Computed values

According to r²SCAN, chalcopyrite CdGeP2 has a shear modulus of 39 GPa and a modulus of elasticity in tension of 99 GPa.
According to r2SCAN+rVV10, Rb3NaRuBr6 [R-3c] has a shear modulus of 13 GPa and a modulus of elasticity in tension of 31 GPa.
At the r²SCAN level, ZrTi2GeSi5 [Cmcm] shows a shear modulus of 103 GPa and a modulus of elasticity in tension of 245 GPa.
At the PBEsol level, LaAl2N3 [Cmc21] shows a shear modulus of 66 GPa and a modulus of elasticity in tension of 174 GPa.
According to r²SCAN, Cu3AsTe4 [Pmn21] has a shear modulus of 22 GPa and a modulus of elasticity in tension of 58 GPa.
According to r²SCAN, MnBeZn14Ge16As24P8 [P1] has a shear modulus of 46 GPa and a modulus of elasticity in tension of 114 GPa.
At the r²SCAN level, Sr2Nb7O10 [I4/mmm] shows a shear modulus of 110 GPa and a modulus of elasticity in tension of 278 GPa.
According to r2SCAN+rVV10, Ca3MgTeSe3 [P4/mmm] has a shear modulus of 36 GPa and a modulus of elasticity in tension of 87 GPa.
According to r²SCAN, Ba2Gd2Co6B6Br [I4/mmm] has a shear modulus of 67 GPa and a modulus of elasticity in tension of 166 GPa.
According to r²SCAN, CaInN [Pmma] has a shear modulus of 32 GPa and a modulus of elasticity in tension of 79 GPa.
According to r²SCAN, CaO [P63/mmc] has a shear modulus of 71.9 GPa and a modulus of elasticity in tension of 179 GPa. In the lab, CaO (Fm-3m) shows a Young's modulus of 200 GPa (ceramic). In the lab, CaO (lime, Fm-3m) shows a shear modulus of 81.2 GPa (298 K, isotropic average).
At the r²SCAN level, PbHfO4 [P21212] shows a shear modulus of 56 GPa and a modulus of elasticity in tension of 147 GPa.